Simulation summary

## Ru2Al3 (space group I4/mmm), Sb on Ru's site, rich limits set by the pure elements or spontaneous vacancies, ignoring other compounds
r²SCAN results
remark: not checked against measurements
defect formation energy of dissolved Sb, Ru-rich chemical potentials, bulk Sb reference: 3.35 eV
defect formation energy of dissolved Sb, Al-rich chemical potentials, bulk Sb reference: 1.43 eV

## orthorhombic Si2N2O (space group Cmc21, No. 36), pair made of a B atom occupying a Si lattice site and a F atom occupying an O lattice site (B_Si–F_O), charge -1, spin 1/2, about C1 symmetry, nucleus: N with 3 Si at 1.69 to 1.91 Å, 1.91 Å from the atom with the most spin
PBEsol on HSE06 geometries results
remark: this charge is never the stable one
isotropic ¹⁴N hfcc: 76.5 MHz
axial part b of the ¹⁴N hyperfine interaction (A∥ = a_iso + 2b): 4.15 MHz
¹⁴N nuclear quadrupole coupling constant: -2.00 MHz
Voronoi spin population of the atom: 0.114 electrons

## reaction Zr(CH3CH(CH2)CH3)CpCl2* + H* → ZrCpCl2* + CH3CH(CH3)CH3* on Al-terminated D023-ZrAl3(110)
optB88-vdW//rev-vdW-DF2 results
remark: the same calculation in rev-vdW-DF2 missed its lab check
ΔE‡ from the separately adsorbed reactants: 0.64 eV

## In-Ga-Zn oxide (amorphous, 2:3:1 metal atomic ratio), O atom (bonded to 2 In and 1 Ga; 3.56 Å from the defect) at interstitial H (charge -1; as H on metal; nearest metals Zn at 1.7 Å, Ga at 2.0 Å, In at 2.2 Å, In at 2.3 Å and Zn at 2.9 Å)
LAK on r²SCAN geometries results
remark: such values missed their lab check; a learned potential made the glass; usually not the lowest form at this charge
¹⁷O quadrupolar coupling constant C_Q: 3.41 MHz

## gas-phase dissociative electron attachment e⁻ + Ti(CH2tBu)Cl3 → Ti(CH2tBu)Cl2⁻ (rearranged) + Cl
r²SCAN-D4//ωB97X-D3(BJ) results
remark: not checked against measurements
thermochemical threshold Eth(0 K): 3.05 eV

## otherwise H-covered 4H-SiC(11-20), reaction GeH4(g) → GeH3* + H* (dissociative adsorption; GeH3 goes to the C atom and H to the Si atom) at two bonded surface atoms (bare Si and bare C), 1.07 nm² cell
r²SCAN+rVV10 results
outward dipole moment of the cell at the transition state relative to the unreacted surface: 0.25 e Å
change in the supercell dipole normal to the surface (positive outward), products adsorbed vs. before the step: 0.01 e Å

## baddeleyite (ZrO2), C atom occupying an O lattice site (C_O), oxygen site having 3 zirconium neighbours, mean distance 2.09 Å, excess of spin-up over spin-down worth 1 μB at charge +3 and 2 μB at charge +2
HSE results
remark: it has rearranged away from the named sites; one charge is never the lowest (negative U); the spin is unsure; the carrier changes its orbital on the way; one vibration describes it poorly; from an extrapolated curve; such barriers missed their lab check, and real ones can be far lower
Marcus electron-capture barrier, q = +3: 0.03 eV

## tetragonal SrTiO3 (space group I4/mcm, No. 140), Ir atom occupying a Ti lattice site (Ir_Ti), net magnetization 3 μB (q = +2), 2 μB (q = +1)
HISS results
remark: depends on the cell's size; may include a distortion of the host itself
configuration coordinate displacement ΔQ for the +2/+1 transition: 1.60 amu^½ Å
maximum atomic displacement between charge states +2 and +1: 0.08 Å

## gas-phase ion-pair formation e⁻ + W(CO)4(NMe3) → W(CO)4⁻ + NMe3⁺ + e⁻
ωB97M-V//ωB97X-D3(BJ) results
remark: not checked against measurements
thermochemical threshold Eth(0 K): 7.60 eV

## orthorhombic antipolar HfO2 (space group No. 61, Pbca) containing yttrium on 3.12% and vanadium on 3.12% of its cation sites, fully relaxed, single Hf30YVO64 SQS
DFT-LDA results
remark: not checked against measurements
shortest lattice parameter of the pseudocubic cell: 4.946 Å
intermediate-length cell edge in the pseudocubic setting: 5.001 Å
max(apc, bpc, cpc): 5.173 Å

## monoclinic HfO2 (space group P21/c, No. 14), pair made of a N atom occupying an O lattice site and a Ta atom occupying a Hf lattice site (N_O–Ta_Hf), oxygen site having 4 hafnium neighbours, mean distance 2.20 Å, excess of spin-up over spin-down worth 1 μB at charge -1 and 2 μB at charge -2
r²SCAN results
remark: the pair isn't bound at some charges; one charge would lose its carrier to a band; such barriers missed their lab check, and real ones can be far lower
classical electron-capture energy barrier from the crossing of the configuration-coordinate curves, initial charge -1: 0.20 eV

## hydroxylated α-cristobalite SiO2(101) (single silanols, 4.9 OH/nm²), band of the antisymmetric Si-C stretch of CH3 bonded to Si (mixed with the motion of the slab's own bonds; rock of CH3 bonded to Si; 2 modes per cell) at the reacting site before the step O-SiMe3* + AlMe3 → O-AlMe2* + SiMe4 (earlier: SiMe3(NMe2) binds at O-H and loses NMe2 as HNMe2), cell area 1.6 nm²
GGA-PBEsol results
remark: not checked against measurements; less sure, as it couples to atoms that were held
integrated IR absorption intensity per cell, polarised along the surface normal: 0.1 km/mol